First-principles data

Fe2Pt6CuAg in #8
functional: LDA
remark: doubtful: it includes the strain energy of another functional's geometry
E_form: -0.04 eV/atom

YO2 in #136
functional: RPA@r²SCAN
E_form: -2.74 eV/atom

SnGe2SeTe2 in #164
functional: LDA
remark: doubtful: it includes the strain energy of another functional's geometry
E_form: -0.17 eV/atom

CaAgO2 in #123
functional: r²SCAN
E_form: -1.73 eV/atom